Q: What does r²SCAN give for KZnCrO4F (Pna21) (temperature: 300)?
A: The share of the heat-carrying phonons' scattering that is by four-phonon collisions at 300 K by the Boltzmann equation in r2SCAN is 20.2 % and the free path beyond which half of the heat is carried at 300 K by the Boltzmann equation in r2SCAN is 9.8 nm.

Q: What does r²SCAN+rVV10 give for the barium indium oxide Ba4InO (#63) (remark: the magnetic order is undecided)?
A: The net magnetic moment is 0.17 μB per atom.

Q: What does r²SCAN give for the lithium zinc germanide LiZn2Ge (#225)?
A: The formation energy is 0.01 eV per atom.

Task: estimate the r²SCAN result for the barium ruthenium oxide Ba3Ru2O10 (#8) (remark: the magnetic order is undecided).
Answer: net magnetic moment 0.09 μB per atom

Q: What does Boltzmann equation in r²SCAN give for Be2Ge3O8 (C2/m)?
A: The share of the lattice thermal conductivity that is tunnelling between modes at 300 K by the Boltzmann equation in r2SCAN is 1.00 %, the ratio of the lattice thermal conductivity in r2SCAN at 300 K in the best direction to that in the worst is 2.5, the lattice thermal conductivity in r2SCAN at 300 K in the worst direction is 21.38 W/(m K), the mean width of the phonons, as a share of their frequency, in r2SCAN at 300 K is 0.8 % and the mean lattice thermal conductivity at 300 K by the Boltzmann equation in r2SCAN is 36.62 W/(m K).

Task: estimate the Boltzmann equation in r²SCAN result for Y2Mo3O12 (P-1) (temperature: 300).
Answer: mean lattice thermal conductivity at 300 K by the Boltzmann equation in r2SCAN 1.82 W/(m K), lattice thermal conductivity in its worst direction at 300 K by the Boltzmann equation in r2SCAN 1.58 W/(m K), ratio of the best direction's lattice thermal conductivity to the worst's at 300 K by the Boltzmann equation in r2SCAN 1.30, mean width of the phonons, as a share of their frequency, in r2SCAN at 300 K 3.0 % and share of the lattice thermal conductivity that is tunnelling between modes at 300 K by the Boltzmann equation in r2SCAN 29.84 %

Q: What does r²SCAN+D4 give for the platinum gallium vanadium telluride PtGa2V2Te7 (#160)?
A: The formation energy is -0.48 eV per atom.

Task: estimate the r²SCAN result for the lutetium indium oxide Lu3InO6 (#206).
Answer: net magnetic moment 0.00 μB per atom

Task: estimate the rev-vdW-DF2 result for LiMoOCl2F3 (#12).
Answer: volume 19.6 Å³ per atom

Task: estimate the full matrix elements in PBEsol, on HSE06's bands result for the lithium holmium sulfide LiHoS2 (#227).
Answer: electron mobility from full matrix elements 66 cm²/(V s)

Q: What does r²SCAN give for BiCuOTe (P4/nmm)?
A: The volume is 19.6 Å³ per atom.

Q: What does r²SCAN give for rhombohedral KNbO3 (#160)?
A: The density is 4.59 g/cm³ and the cohesive energy is 5.94 eV/atom.
When KNbO3 (Amm2) is measured, the density is 4.64 g/cm³ (298 K).

Task: estimate the a thermal average over PBEsol's bands (fitted to HSE06's, with spin-orbit coupling) result for the rubidium gold bromide Rb3Au2Br (#139).
Answer: holes' conductivity mass on HSE06's bands 1.952 mₑ

Q: What does HSE give for the gallium aluminum arsenide GaAl4As5 (#36)?
A: The net magnetic moment is 0.00 μB per atom.

Q: What does r²SCAN give for orthorhombic FeS2?
A: The density is 4.93 g/cm³, the energy above competing phases is -94 meV/atom and the cohesive energy is 4.04 eV/atom.
Measurements on it find a density of 4.887 g/cm³ (marcasite) and a cohesive energy of 3.92 eV per atom (marcasite).

Task: estimate the HSE result for the manganese scandium oxide Mn3ScO6 (#1).
Answer: theoretical band gap 1.86 eV